1. InGaZnO4 (amorphous, low density, 4.75 g/cm³), O atom (bonded to 1 In, 1 Ga and 1 Zn; 3.48 Å from the defect) at an O vacancy holding one H (charge +1; as H on metal; the missing O was bonded to 1 Ga and 2 Zn; nearest metals Ga at 1.8 Å, Zn at 2.1 Å, Zn at 2.8 Å, In at 3.1 Å and Ga at 3.7 Å): LAK on r2SCAN geometries (remark: such values missed their lab check; a learned potential made the glass) ¹⁷O quadrupolar coupling constant C_Q 4.04 MHz
2. amorphous In-Ga-Zn oxide (In:Ga:Zn = 3:2:1), O atom (bonded to 1 In, 1 Ga and 1 Zn at 1.82 to 2.07 Å), defect-free, quenched sample 2: r2SCAN (remark: such values missed their lab check; a learned potential made the glass) ¹⁷O quadrupolar coupling constant C_Q 3.74 MHz, EFG asymmetry parameter η 0.68
3. In-Ga-Zn oxide (amorphous, 1:1:4 metal atomic ratio), O atom (bonded to 1 Ga and 2 Zn; 3.74 Å from the defect) at interstitial H (charge +1; as a hydroxyl; nearest metals Ga at 2.5 Å, Zn at 2.5 Å, Zn at 2.6 Å, Zn at 2.7 Å and In at 2.8 Å): r2SCAN (remark: such values missed their lab check; a learned potential made the glass) ¹⁷O quadrupolar coupling constant C_Q 5.06 MHz, EFG asymmetry parameter η 0.56
4. In-Ga-Zn oxide (amorphous, 1:3:6 metal atomic ratio), O atom (bonded to 1 In, 1 Ga and 1 Zn; 3.67 Å from the defect) at interstitial H (charge -1; as a hydroxyl; nearest metals Ga at 2.3 Å, Zn at 2.4 Å, Zn at 2.5 Å, Zn at 2.6 Å and Zn at 2.6 Å): HSE06 on r2SCAN geometries (remark: such values missed their lab check; a learned potential made the glass; metals trap two of the electrons, and in HSE06 such forms are almost never as stable as charge +1; includes a lasting rearrangement of the glass) ¹⁷O quadrupolar coupling constant C_Q 4.71 MHz
5. In-Ga-Zn oxide (amorphous, 1:1:2 metal atomic ratio), O atom (bonded to 2 Ga and 1 Zn at 1.85 to 2.08 Å), quenched, defect-free, sample ID 6: r2SCAN (remark: such values missed their lab check; a learned potential made the glass) ¹⁷O quadrupolar coupling constant C_Q -4.05 MHz, EFG asymmetry parameter η 0.48
6. amorphous ternary oxide containing indium and zinc in a mole ratio of 1 to 2, O atom (bonded to 2 In and 1 Zn; 3.41 Å from the defect) at an O vacancy holding one H (charge +1; as H on metal; the missing O was bonded to 4 In; nearest metals In at 1.9 Å, In at 2.2 Å, In at 2.5 Å, Zn at 2.9 Å and In at 2.9 Å): r2SCAN (remark: such values missed their lab check; a learned potential made the glass) ¹⁷O quadrupolar coupling constant C_Q 4.44 MHz, EFG asymmetry parameter η 0.86
7. amorphous ternary oxide containing indium and gallium in a mole ratio of 1 to 2, O atom (bonded to 1 In and 2 Ga; 2.89 Å from the defect) at an O vacancy holding one H (charge -1; as H on metal; the missing O was bonded to 2 In and 2 Ga; nearest metals Ga at 1.9 Å, Ga at 2.4 Å, In at 2.5 Å, In at 2.6 Å and In at 2.7 Å): r2SCAN (remark: such values missed their lab check; a learned potential made the glass; metals trap two of the electrons, and in HSE06 such forms are almost never as stable as charge +1) ¹⁷O quadrupolar coupling constant C_Q 5.70 MHz, EFG asymmetry parameter η 0.21
8. amorphous ternary oxide containing indium and gallium in a mole ratio of 1 to 1, O atom (bonded to 1 In and 2 Ga; 3.62 Å from the defect) at interstitial H (charge -1; as a hydroxyl; nearest metals In at 2.6 Å, In at 2.7 Å, Ga at 2.8 Å, In at 2.8 Å and In at 3.0 Å): LAK on r2SCAN geometries (remark: such values missed their lab check; a learned potential made the glass; the structure isn't a minimum in HSE06; metals trap two of the electrons, and in HSE06 such forms are almost never as stable as charge +1; includes a lasting rearrangement of the glass) ¹⁷O quadrupolar coupling constant C_Q 4.88 MHz
9. In-Ga-Zn oxide (amorphous, 1:2:1 metal atomic ratio), O atom (bonded to 1 In and 3 Ga; 3.73 Å from the defect) at an O vacancy (charge 0; the missing O was bonded to 1 In and 2 Ga; nearest metals In at 1.6 Å, Ga at 1.7 Å, Ga at 2.1 Å, Ga at 3.5 Å and Ga at 3.7 Å): HSE06 on r2SCAN geometries (remark: such values missed their lab check; a learned potential made the glass) ¹⁷O quadrupolar coupling constant C_Q -2.61 MHz
10. In-Ga-Zn oxide (amorphous, 1:3:2 metal atomic ratio), O atom (bonded to 1 In, 1 Ga and 1 Zn; 2.75 Å from the defect) at interstitial H (charge -1; as a hydroxyl; nearest metals Zn at 2.4 Å, Zn at 2.5 Å, Ga at 2.5 Å, Zn at 2.8 Å and In at 3.1 Å): LAK on r2SCAN geometries (remark: such values missed their lab check; a learned potential made the glass; metals trap two of the electrons, and in HSE06 such forms are almost never as stable as charge +1; includes a lasting rearrangement of the glass) ¹⁷O quadrupolar coupling constant C_Q 4.76 MHz
11. In-Ga-Zn oxide (amorphous, 2:2:1 metal atomic ratio), O atom (bonded to 1 In, 1 Ga and 1 Zn at 1.80 to 2.09 Å) (the lower in coupling of 2 such), quenched, defect-free, sample ID 4: r2SCAN with semicore states (remark: such values missed their lab check; a learned potential made the glass) ¹⁷O quadrupolar coupling constant C_Q 4.72 MHz
12. In-Ga-Zn oxide (amorphous, 5:1:6 metal atomic ratio), O atom (bonded to 1 In and 3 Zn; 1.61 Å from the defect) at interstitial H (charge -1; as a hydroxyl; nearest metals In at 2.2 Å, Zn at 2.4 Å, Zn at 2.5 Å, In at 2.5 Å and In at 2.9 Å): HSE06 on r2SCAN geometries (remark: such values missed their lab check; a learned potential made the glass; metals trap two of the electrons, and in HSE06 such forms are almost never as stable as charge +1; includes a lasting rearrangement of the glass) ¹⁷O quadrupolar coupling constant C_Q -0.69 MHz
13. amorphous ternary oxide containing indium and zinc in a mole ratio of 1 to 3, O atom (bonded to 1 In and 3 Zn at 1.98 to 2.12 Å), quenched, defect-free, sample ID 4: r2SCAN with semicore states (remark: such values missed their lab check; a learned potential made the glass; the sign means little, as η is near 1) ¹⁷O quadrupolar coupling constant C_Q 1.27 MHz
14. In-Ga-Zn oxide (amorphous, 3:1:2 metal atomic ratio), O atom (bonded to 4 In at 2.07 to 2.54 Å), quenched, defect-free, sample ID 2: HSE06 on r2SCAN geometries (remark: such values missed their lab check; a learned potential made the glass) ¹⁷O quadrupolar coupling constant C_Q 3.38 MHz
15. amorphous ternary oxide containing indium and zinc in a mole ratio of 2 to 1, O atom (bonded to 1 In and 3 Zn; 3.22 Å from the defect) at an O vacancy (charge +2; the missing O was bonded to 3 In and 1 Zn; nearest metals In at 2.1 Å, In at 2.2 Å, Zn at 2.3 Å, In at 2.7 Å and Zn at 3.2 Å): HSE06 on r2SCAN geometries (remark: such values missed their lab check; a learned potential made the glass; includes a lasting rearrangement of the glass; the sign means little, as η is near 1) ¹⁷O quadrupolar coupling constant C_Q 2.17 MHz
16. amorphous Ga2O3, O atom (bonded to 3 Ga; 3.12 Å from the defect) at an O vacancy holding one H (charge +1; as H on metal; the missing O was bonded to 4 Ga; nearest metals Ga at 1.8 Å, Ga at 2.1 Å, Ga at 2.2 Å, Ga at 2.3 Å and Ga at 3.4 Å): LAK on r2SCAN geometries (remark: such values missed their lab check; a learned potential made the glass) ¹⁷O quadrupolar coupling constant C_Q 4.72 MHz
17. glassy In2O3, O atom (bonded to 3 In; 3.19 Å from the defect) at an O vacancy (charge 0; the missing O was bonded to 4 In; nearest metals In at 1.8 Å, In at 2.0 Å, In at 2.6 Å, In at 3.0 Å and In at 3.7 Å): HSE06 on r2SCAN geometries (remark: such values missed their lab check; a learned potential made the glass; it may ionize in a larger cell) ¹⁷O quadrupolar coupling constant C_Q 4.85 MHz
18. amorphous ternary oxide containing gallium and zinc in a mole ratio of 2 to 1, O atom (bonded to 2 Ga and 1 Zn; 2.19 Å from the defect) at an O vacancy holding one H (charge -1; as H on metal; the missing O was bonded to 2 Ga and 2 Zn; nearest metals Ga at 1.1 Å, Ga at 1.7 Å, Zn at 2.5 Å, Ga at 3.2 Å and Zn at 3.4 Å): LAK on r2SCAN geometries (remark: such values missed their lab check; a learned potential made the glass; metals trap two of the electrons, and in HSE06 such forms are almost never as stable as charge +1; includes a lasting rearrangement of the glass) ¹⁷O quadrupolar coupling constant C_Q 4.69 MHz
19. In-Ga-Zn oxide (amorphous, 4:2:3 metal atomic ratio), O atom (bonded to 1 In and 2 Ga at 1.82 to 2.24 Å), quenched, defect-free, sample ID 4: HSE06 on r2SCAN geometries (remark: such values missed their lab check; a learned potential made the glass) ¹⁷O quadrupolar coupling constant C_Q 5.36 MHz
20. In-Ga-Zn oxide (amorphous, 10:1:1 metal atomic ratio), O atom (bonded to 3 In at 2.03 to 2.18 Å), quenched, defect-free, sample ID 2: r2SCAN with semicore states (remark: such values missed their lab check; a learned potential made the glass) ¹⁷O quadrupolar coupling constant C_Q 5.67 MHz
21. amorphous ternary oxide containing indium and gallium in a mole ratio of 2 to 1, O atom (bonded to 2 In and 1 Ga at 1.84 to 2.13 Å), quenched, defect-free, sample ID 2: HSE06 on r2SCAN geometries (remark: such values missed their lab check; a learned potential made the glass) ¹⁷O quadrupolar coupling constant C_Q 3.98 MHz
22. amorphous In-Ga-Zn oxide (In:Ga:Zn = 5:1:3), O atom (bonded to 2 In, 1 Ga and 1 Zn; 3.52 Å from the defect) at an O vacancy (charge 0; the missing O was bonded to 4 In; nearest metals In at 1.8 Å, In at 2.2 Å, In at 2.3 Å, In at 2.5 Å and In at 3.7 Å): r2SCAN (remark: such values missed their lab check; a learned potential made the glass) ¹⁷O quadrupolar coupling constant C_Q 2.16 MHz, EFG asymmetry parameter η 0.28
23. amorphous In-Ga-Zn oxide (In:Ga:Zn = 1:4:1), O atom (bonded to 1 In and 2 Ga; 3.48 Å from the defect) at an O vacancy holding one H (charge +1; as H on metal; the missing O was bonded to 1 In and 2 Ga; nearest metals Ga at 1.9 Å, In at 2.5 Å, Ga at 2.9 Å, Ga at 2.9 Å and Ga at 3.3 Å): r2SCAN (remark: such values missed their lab check; a learned potential made the glass) ¹⁷O quadrupolar coupling constant C_Q 3.80 MHz, EFG asymmetry parameter η 0.58
24. amorphous ternary oxide containing gallium and zinc in a mole ratio of 1 to 1, O atom (bonded to 1 Ga and 3 Zn at 1.89 to 2.13 Å), quenched, defect-free, sample ID 1: r2SCAN (remark: such values missed their lab check; a learned potential made the glass) ¹⁷O quadrupolar coupling constant C_Q -2.43 MHz, EFG asymmetry parameter η 0.84